Computed values

- MgGd₂Ge₂ (space group P4/mbm, tetragonal): LDA (VWN) calculated bandgap 0.00 eV